formula	symmetry	case	method	remark	equilibrium activation energy of diffusion by Ir vacancies, from its most stable site (Ir-rich) [eV]	equilibrium activation energy of diffusion by Ir vacancies, from its most stable site (O-rich) [eV]
IrO$_{2}$ (iridium oxide)	P4$_{2}$/mnm	Li solute, element-rich limits at μ$_{i}$ = μ$_{i}$(pure element) or where a vacancy formation energy reaches zero, other compounds neglected	RPBE on r²SCAN geometries	the same calculation in r2SCAN missed its lab check; this route is in doubt	5.94	4.11